{"formula": "C₄H₁₀N₄S₂", "sg": "No. 14", "xc": "DSH", "computed minimum direct energy gap [eV]": 6.476}